Computed values

## CaLaAgSe2S [Cmcm, No. 63]
r²SCAN results
energy of formation: -1.8 eV per atom

## BiMgCdAlTe2 [Imm2]
r2SCAN+rVV10 results
energy of formation: -0.5 eV per atom